Q: What does PBEsol on rescaled r2SCAN geometries give for cleavage through a sheet of Be on Cu sites in the (111) plane of Cu (space group Fm-3m) (4.52 Be per nm² or 1 per 4 primitive cells of the plane, neutral cell, cut between atomic planes 2.06 Å apart) (remark: the same calculation in r2SCAN missed its lab check)?
A: The segregation energy per Be atom from the bulk to the relaxed fracture surface (negative for an embrittler) is 0.12 eV and the relative change in relaxed work of separation with respect to the pure crystal is 2.6 %.

Task: estimate the PBEsol on rescaled r2SCAN geometries result for (111) cleavage with Be replacing Si atoms at the fracture plane in silicon (Si) (space group Fd-3m, No. 227) (Be coverage 1.95 atoms nm⁻² or 1 per 4 primitive 1×1 cells, no net cell charge, cleavage through a 2.36 Å interlayer gap) (remark: not checked against measurements; may depend on the slab's thickness; less certain, as the guest may lift the face's reconstruction).
Answer: segregation energy per Be atom from the bulk to the relaxed fracture surface (negative for an embrittler) -1.62 eV, relative change in relaxed work of separation with respect to the pure crystal -17.9 % and relaxed cleavage energy (sum over both faces) 2.33 J/m^2